First-principles data

Q: What does DFT (r2SCAN) give for Nb₃Zr₂Si₄ (P2₁/c)?
A: The cell volume per atom is 17 Å³ per atom.